Simulation summary

Crystal; System; Functional; Remark; Result
alpha-cristobalite SiO2 (101) surface, single silanol coverage 4.9 /nm²; "reaction O-Hf(NEtMe)3* + N2H4 → O-Hf(NEtMe)2(NHNH2)* + HNEtMe (co-reactant's ligand exchange; following O-H* + Hf(NEtMe)4 → O-Hf(NEtMe)3* + HNEtMe; the grafted Hf is bonded to one O and one OH of the surface), 1.63 nm² simulation cell"; r²SCAN+rVV10; -; "zero-point correction to E_a from the adsorbed state -0.11 eV; ZPE(TS) − ZPE(separated reactants) -0.01 eV; ΔE_ZPE of adsorption, prior to reaction 0.10 eV"
otherwise H-terminated Si(110); reaction I* + H* → HI(g) (recombinative desorption) at two bonded surface atoms (Si-I and Si-H), 1.25 nm² simulation cell; r²SCAN+rVV10; -; ZPVE correction to the activation barrier -0.12 eV
H-precovered Si0.5Ge0.5(001)-(2×1), reaction site excepted, under −2.0% epitaxial strain to match Si; reaction SiHCl3(g) → SiHCl2* + Cl* (dissociative adsorption) at the two atoms of one dimer (bare Si and bare Si), 2.36 nm² simulation cell; r²SCAN+rVV10; one random arrangement of the alloy; "zero-point correction to E_a from the adsorbed state -0.01 eV; ZPE(TS) − ZPE(separated reactants) 0.00 eV; ΔE_ZPE of adsorption, prior to reaction 0.01 eV; ZPE contribution to the overall reaction energy, from the separated reactants to the product 0.03 eV"